According to B3LYP-D4/C-PCM with no outer waters, aqueous [Ge(C4H5O5)(OH)3] (tetrahedral, singlet, ligand bound by 1 alcohol O, protonated at carboxyl O ×2; ligand, in any protonation state: L-malate) has an interatomic distance between Ge and the ligand's alcohol O of 1.792 Å, a shortest Ge–OH bond length of 1.774 Å and a Ge–OH bond length (max) of 1.782 Å.